Computed values

At the r2SCAN meta-GGA level, Ca3PtSn3 [C2/m] shows a Ca-3d N(E_F) per eV per Ca atom of 0.22, a Pt-5d N(E_F) per eV per Pt atom of 0.23, a Sn-5s N(E_F) per eV per Sn atom of 0.018 and a Sn-5p N(E_F) per eV per Sn atom of 0.30.
At the r²SCAN+rVV10 level, rubidium gold phosphide (RbAu2P) [Cmcm] shows a shortest Au–P bond length of 2.34 Å and a shortest Rb–P bond length of 3.46 Å.
At the r²SCAN+rVV10 level, KSb2Cl7 [P-1] shows an effective mass of electrons at an angle of 28° to [1−1−1] of 1.1 m0, an effective mass of electrons at an angle of 10° to [110] of 1.6 m0 and an effective mass of electrons at an angle of 9° to [1−11] of 4.0 m0.
At the r2SCAN meta-GGA level, nickel gold arsenide (Ni3AuAs8) [R-3] shows a Ni 3d orbital occupancy per atom of 8.7, an occupied Ni 3d band center relative to the Fermi level of -2.84 eV, an Au 5d orbital occupancy per atom of 9.3, an occupied Au 5d band center relative to the Fermi level of -5.89 eV, an As 4s orbital occupancy per atom of 1.8 and an occupied As 4s band center relative to the Fermi level of -11.24 eV.
At the r2SCAN meta-GGA level, NaSc3H14P8O24 [P-1] shows an effective mass of electrons at an angle of 9° to [111] of 23 m0.
At the r2SCAN meta-GGA level, ZnSnB2O6 [R-3] shows a r2SCAN band gap before spin-orbit correction of 3.90 eV.
According to r²SCAN+rVV10, C12H8CuIN2 [P-1] has an absolute value of the nuclear quadrupole coupling constant of iodine of 549 MHz and a highest nuclear quadrupole resonance frequency of iodine of 161 MHz.
According to r²SCAN+SOC, Cd2Os(CN)6 [P-31m] has a r2SCAN-calculated gap including spin-orbit effects of 2.76 eV.
At the r2SCAN meta-GGA level, Mg12In6Ga [R-3] shows an E_form of 0.0 eV atom⁻¹.
At the r2SCAN meta-GGA level, ruthenium iridium copper silicide (RuIrCuSi) [F-43m] shows a reflectance at 450 nm of 50 %, a reflectance at 550 nm of 44 %, a reflectance at 633 nm of 45 % and a reflectance at 650 nm of 46 %.
According to r2SCAN meta-GGA, Pd2AgAu intermetallic [I4/mmm] has an imaginary dielectric function ε_2 (interband only) at 3 eV of 11 and an imaginary dielectric function ε_2 (interband only) at 5 eV of 5.0.
At the r²SCAN+U level, BaCu2V2O8 [I-42d] shows a Bader partial charge averaged over Ba sites of 1.66 e, a Bader partial charge averaged over Cu sites of 1.29 e, a Bader partial charge averaged over V sites of 2.27 e and a Bader partial charge averaged over O sites of -1.10 e.